First-principles data

Ge1 S4 Tl4 in No. 9 was studied in r²SCAN+rVV10, where its magnetic moment equals 0.00 Bohr magnetons per atom.
Au1 Co2 Tm5 in No. 140 was studied in DFT-r2SCAN (remark: 4f moments left out), where its magnetic moment equals 0.00 Bohr magnetons per atom.
Within DFT-r2SCAN, Ag1 Cu1 Zn2 in No. 123 is found to have a magnetic moment of 0.00 Bohr magnetons per atom.
Within r²SCAN+U, Na4Ni3Sb2O10 in C2/m is found to have a magnetic moment of 0.00 Bohr magnetons per atom.
Within DFT-HSE06, RbCuHfSe3 in P21/m is found to have a magnetic moment of 0.00 Bohr magnetons per atom.
Li2SrGeO4 in I-42m was studied in DFT-r2SCAN, where its magnetic moment equals 0.00 Bohr magnetons per atom.
Within DFT-r2SCAN, C6 Ca1 in No. 194 is found to have a magnetic moment of 0.00 Bohr magnetons per atom.
spinel ZnSc₂S₄ was studied in DFT-r2SCAN, where its magnetic moment equals 0.00 Bohr magnetons per atom.